Computed values

AuHf$_3$Ru$_2$ (space group P4/mmm), 99Ru Mössbauer parameters by r2SCAN → Ru isomer shift relative to Ru metal -0.04 mm/s, eQV_zz(Ru) 0.02 mm/s, EFG tensor eigenvalue V$_{zz}$ for Ru 0.29 ×10²¹ V/m², quadrupole asymmetry parameter for ruthenium 0.00
La2RuPt3As4 (space group P-4m2), 99Ru Mössbauer spectrum by r2SCAN → Ru isomer shift relative to Ru metal -0.72 mm/s, eQV_zz(Ru) -0.46 mm/s, EFG tensor eigenvalue V$_{zz}$ for Ru -5.92 ×10²¹ V/m², quadrupole asymmetry parameter for ruthenium 0.00
CaCu$_3$MnO$_{12}$Ru$_3$ (space group R-3), 99Ru Mössbauer parameters by r2SCAN → Ru isomer shift relative to Ru metal -0.22 mm/s, eQV_zz(Ru) 0.20 mm/s, EFG tensor eigenvalue V$_{zz}$ for Ru 2.59 ×10²¹ V/m², quadrupole asymmetry parameter for ruthenium 0.79